Calculations on a tetragonal Hf5AlPb2(101) slab (space group I4/mcm) (9.8 Å film) with HSE03 yield a calculated band gap of 0.00 eV.
Calculations on a tetragonal La2ScAg(110) slab (space group P4mm) (15.1 Å film) with r2SCAN+SOC yield a calculated band gap of 0.00 eV.
With GAM, we obtain for a thin film exposing the (100) face of Ca2Ir2In (about 10 Å thick (on the ordered crystal's own axes)) a calculated band gap of 0.00 eV.
Calculations on trigonal Zn3Se2Te (space group P31m) with HSE06 yield a calculated band gap of 1.93 eV.
With optB86b-vdW, we obtain for an orthorhombic indium tungstate(100) slab (13.5 Å film) a calculated band gap of 3.91 eV.
Calculations on a L12 Pt3Sn(311) slab (space group Pm-3m) (6.0 Å film) with HSE06 yield a calculated band gap of 0.00 eV.
With HSE06, we obtain for a thin film exposing the (110) face of Fe4CoAl (about 8 Å thick, with Sn for the outermost Al) a calculated band gap of 0.00 eV.
Calculations on tetragonal ordered Mg0.5Zn0.5Sc (space group P4/mmm) with HISS yield a calculated band gap of 0.00 eV.
Calculations on hexagonal YMnC2 (space group P63/mmc) with HSE06 yield a calculated band gap of 0.00 eV.
Calculations on a (110) film of Au8Ag (about 12 Å thick ({100} on the underlying cubic axes), with Cu for the outermost Au) with r²SCAN yield a calculated band gap of 0.00 eV.
Calculations on Zr2Zn3 (space group P4/mbm) with HSE06 yield a calculated band gap of 0.00 eV.
Calculations on the (110) surface of CsAuSe3 (space group C2/c) (11.0 Å film) with HISS yield a calculated band gap of 2.68 eV.
Calculations on a tetragonal TiRuAgAl(100) slab (space group I-4m2) (5.6 Å film) with HSEsol yield a calculated band gap of 0.00 eV.
With PBEsol, we obtain for a monoclinic Si2CGe(010) slab (space group C2/m) (5.3 Å film) a calculated band gap of 0.00 eV.
Calculations on a triclinic PdSeI2(010) slab (space group P-1) (12.7 Å film) with HSE06 yield a calculated band gap of 0.30 eV.
With r²SCAN, we obtain for a tetragonal TaRu3Ge2(101) slab (space group P4/mmm) (11.4 Å film) a calculated band gap of 0.00 eV.
Calculations on a rhombohedral Ni2AuSn4(11-20) slab (space group R-3m) (10.5 Å film) with HSE06 yield a calculated band gap of 0.00 eV.
Calculations on an orthorhombic TiTaMo3(010) slab (space group Fmm2) (4.5 Å film) with HSE06 yield a calculated band gap of 0.00 eV.
Calculations on tetragonal Cu2MoSe4 (space group P-42m) with optPBE-vdW yield a calculated band gap of 0.71 eV.
With HSEsol, we obtain for a tetragonal Rb2MgCl2Br2(100) slab (space group I4/mmm) (12.5 Å film) a calculated band gap of 4.83 eV.
With HSE06, we obtain for rhombohedral TlLaCu2Cl6 (space group R-3) a calculated band gap of 4.40 eV.
With HSEsol+SOC, we obtain for Sc3HfCu2 (space group P4/mmm) a calculated band gap of 0.00 eV.
With r²SCAN, we obtain for tetragonal MgScHfFe (space group P4mm) a calculated band gap of 0.00 eV.
With HSE06, we obtain for monoclinic Cd3SSe2 (space group Cc) a calculated band gap of 1.64 eV.